DFT results

## α-quartz SiO<sub>2</sub> (P3<sub>2</sub>21), Ge<sub>Si</sub>-B<sub>Si</sub> complex, charge 0, spin 1/2, about C1 symmetry, nucleus: Si with 4 O at 1.61 to 1.62 Å, 4.35 Å from the atom with the most spin
r²SCAN on HSE06 geometries results
∫(ρ↑ − ρ↓) dV over the atom's Voronoi cell: 0.000 electrons

## Mo (Im-3m), Ti diffusion by exchange with a vacancy, replacing molybdenum, with a molybdenum-site vacancy as its partner
RPBE on r²SCAN geometries results
remark: not checked against measurements
migration barrier in all three dimensions: 1.27 eV
energy of the highest solute–vacancy exchange transition state above the lowest-energy solute–vacancy pair: 1.08 eV
vacancy–solute binding energy, positive for attraction: -0.06 eV

## H segregant at the Ta-terminated Rh(111)/WC-type TaN(0001) coincidence interface, solute at the most stable interstitial site, one per 1.00 nm², 16:13 coincidence cell, 13.9° rotation, TaN strained by 1.5% and 1.5%
r²SCAN results
remark: not checked against measurements; an idealized interface, with no sites tried inside the TaN
energy of the segregated solute minus that of the solute on an interstitial site in bulk Rh: -0.49 eV

## a single Ir adatom on Co(0001) under 3% of biaxial tension
transition-state theory on r²SCAN+rVV10 with RPBE's prefactor results
remark: not checked against measurements; only a scale, as the barrier is under 3 kT
site-to-site jump frequency per path along the easiest direction at 25 °C: 1.3e+11 s⁻¹
site-to-site jump frequency per path along the easiest direction at 100 °C: 2.2e+11 s⁻¹
site-to-site jump frequency per path along the easiest direction at 250 °C: 4.2e+11 s⁻¹
site-to-site jump frequency per path along the easiest direction at 400 °C: 5.9e+11 s⁻¹

## substitutional fluorine impurity (F_O) in an amorphous oxide of In and Ga in the atomic ratio 3:1, where the host O had bonds of 1.91 Å to Ga and 2.20, 2.21 and 2.33 Å to In, Fermi level at the bottom of the conduction band, with respect to 1/2 F<sub>2</sub> and 1/2 O<sub>2</sub>
HSE results
remark: a learned potential made the glass; not checked against measurements; one site in one model
energy of formation for charge state +1: -0.87 eV
energy of formation for charge state -1: 0.72 eV

## orthorhombic HfO<sub>2</sub> (space group Pbca, antipolar), in-plane cell vectors of the polar phase's (111) plane scaled by +2% biaxial strain, own orientation of lowest energy
r²SCAN+rVV10 results
remark: not checked against measurements
ΔE vs. polar Pca21 film: -8.8 meV per formula unit

## the second transition state in the aqueous cleavage of the Si-H bond of SiH2(GeH3)-H (a cluster model of SiGe) by OH⁻, 3 further explicit waters, etchant at 1 mol/L, associative path; at this point: Si-H breaks
ωB97M-V/SMD//B3LYP-D4 results
Wiberg bond index of the Si–H bond to the leaving group: 0.18
q<sub>IAO</sub>(central Si): 0.83 e
partial charge on the leaving hydrogen from intrinsic atomic orbital analysis: -0.47 e

## Σ21 (541)[-111] symmetric tilt grain boundary in fcc Ag
PBEsol + Landauer transport results
remark: the same calculation in r2SCAN missed its lab check
area-specific resistance: 0.111 fΩ m²
electron reflection coefficient R (mean): 9.02 %
area-normalised Landauer conductance, G/A: 0.8151 ×10¹⁵ S/m²